First-principles data

Sn2Pb3Se5S (space group C2/m) by HSE06 (remark: doubtful: it includes the strain energy of another functional's geometry) → energy of mixing ΔE_mix (reference states: Sn5Se5S and Pb5Se5S, both in space group C2/m) -51.64 meV atom⁻¹